Computed values

formula; symmetry; case; functional; remark; result
α-AlF3; R-3c; S on F's site; DD-RSH-CAM; "the carriers may be the host's own; a charge may not be stable; this method missed its lab check"; highest stable charge state 5 e
oxygen-containing Σ = 5 (001) twist boundary in face-centred cubic Rh; -; interstitial site, solute coverage 2.77 atoms/nm²; LAK + Landauer transport; "the same calculation in r2SCAN missed its lab check on pure metals' clean boundaries; may not be converged"; "solute-induced increase in specific grain boundary resistance 0.016 fΩ m²; RA product 0.391 fΩ m²; 1 − T̄ (T̄ = mean electron transmission probability) 48.4 %; Landauer–Büttiker conductance per unit area 1.238 ×10¹⁵ S/m²"
the reaction SiHF2* → SiF2* + H* on Ir(100); -; -; RPBE//rev-vdW-DF2; the saddle is mainly another motion than the bond's breaking; activation energy (E_a) relative to the adsorbed reactant state 0.01 eV
ferroelectric orthorhombic HfO2; -; defect pair of a F atom occupying an O lattice site and a Ti atom occupying a Hf lattice site, charge +2, spin 1/2, on the O site with 3 Hf at a mean 2.10 Å, about C1 symmetry, nucleus: O with 1 Ti at 1.88 Å and 2 Hf at 2.26 to 2.51 Å, 2.23 Å from the atom with the most spin; HSE; the electron may be partly the host's own; "smallest-magnitude principal value of the ¹⁷O hyperfine tensor 10.4 MHz; intermediate-magnitude principal value of the ¹⁷O hyperfine tensor 11.2 MHz; principal component of A(¹⁷O) with the largest absolute value -175 MHz; core spin-polarisation contribution to A_iso(¹⁷O) 54.5 MHz"
V_C near the interface of SiO2 on polar 4H-SiC surfaces (interface model 3); -; 3.2 Å into 4H-SiC from interface 2 (C face, (000-1), 4H-SiC/SiO2), site bonded to 4 Si; HSE; "one site in one model; includes a wider rearrangement of the stack; the carrier is trapped on other atoms nearby; involves a charge that breaks a bond of the interface's own; this method missed its lab check"; "(0/-2) charge transition level above the VBM of 4H-SiC 2.73 eV; E_CBM − ε(0/-2) in 4H-SiC 0.40 eV; defect level (0/-2) above E_V of a-SiO2 5.41 eV; E_c − E(0/-2), amorphous SiO2 2.06 eV"
Au; Fm-3m; Si diffusing by the vacancy mechanism, on the Au sublattice, in a pair with one Au vacancy; optB86b-vdW on r2SCAN geometries; not checked against measurements; energy of the highest solute–vacancy exchange transition state above the lowest-energy solute–vacancy pair 0.02 eV
reaction Hf(CH3O)(MeCp)2(CH3)(NH3)* → Hf(CH3O)(MeCp)2(CH3)* + NH3* on Hf/N-terminated HfN(100); -; -; harmonic transition-state theory on optB88-vdW//rev-vdW-DF2; "the same calculation in rev-vdW-DF2 missed its lab check on barriers; the barrier may be far too high, as the path may not begin at the reactant's lowest pose; only an estimate, as no saddle converged"; "log₁₀ of the forward rate constant k_f (s⁻¹) at 200 °C 0.3; log₁₀ of the forward rate constant k_f (s⁻¹) at 300 °C 2.7; log₁₀ of the forward rate constant k_f (s⁻¹) at 400 °C 4.3; base-10 logarithm of the per-site reverse rate constant in s⁻¹ at 300 °C and unit coverages 1.4"
cubic AsB; F-43m; missing As atom, μ_tot(q = +1) = 0 μB, μ_tot(q = 0) = 1 μB; HSE; "the same atoms are lower as another defect; such energies were too low in their lab check"; "vertical transition energy for radiative electron capture, initial charge state +1 0.90 eV; Franck-Condon photoionization energy for electron release from charge 0 1.03 eV; vertical transition energy for radiative hole capture, initial charge state 0 0.79 eV; optical ionization energy (vertical) for hole detrapping from charge +1 0.93 eV"
amorphous indium gallium zinc oxide with an atomic ratio of In:Ga:Zn = 1:4:1; -; "In atom (with a share of the trapped electrons; neighbours O at 2.11, 2.17, 2.24, 2.46 and 2.46 Å; nearest metal Ga at 2.56 Å; 2.75 Å from the defect) at interstitial H (charge -1; as a hydroxyl; nearest metals In at 2.4 Å, Ga at 2.5 Å, Ga at 2.7 Å, In at 2.8 Å and In at 2.8 Å)"; r²SCAN; "such values missed their lab check, which had only other elements; a learned potential made the glass; metals trap two of the electrons, and in HSE06 such forms are almost never as stable as charge +1; includes a lasting rearrangement of the glass"; "C_Q (e²qQ/h) of ¹¹⁵In -314 MHz; η_Q 0.53"
oxygen interstitial (O_i) in a-In-Ga-Zn-O with In:Ga:Zn = 2:1:3; -; at a site where it rests at charge 0 as a peroxide ion, with O bonded to Ga at 1.91 Å, In at 2.38 Å, and O bonded to Zn at 2.01 Å, Zn at 2.02 Å, Zn at 2.15 Å; r²SCAN; "a learned potential made the glass; not checked against measurements, and a related check on crystals missed; a single hole may be bound too weakly; one site in one model; includes a lasting rearrangement of the glass"; effective U parameter (correlation energy) -0.27 eV
a bilayer of WSSe (Se-W-S from the bottom) on WSSe (S-W-Se from the bottom) sliding from AbA BcB to AbA CaC stacking; -; at -4% biaxial strain, sites lettered from the bottom, anions in capitals; rev-vdW-DF2; not checked against measurements; "in-plane lattice constant held at that of the equally strained single layer 3.104 Å; Δ(V_vac,top − V_vac,bottom) 45.3 mV; reversible 2D polarisation P_⊥ (half the absolute change in perpendicular dipole moment per unit area) 0.201 pC/m; 2D elastic stiffness c11 (single layer) 187.7 N/m; 2D elastic stiffness c12 (single layer) 34.6 N/m"
reaction NiCp2* → Ni(Cp)* + (Cp)* on Ni/Si-terminated NiSi(111) precovered with 5.2 CH3 per nm²; -; slab area 1.54 × 10⁻¹⁴ cm² per cell; rev-vdW-DF2; "this method missed its lab check on clean surfaces' barriers; a lower path, on which other bonds change too, may exist; DFT didn't follow the whole path; the saddle is mainly another motion than the bond's breaking"; "activation energy (E_a) relative to the adsorbed reactant state 1.79 eV; E_a,app (from the gas-phase reactant) 1.25 eV"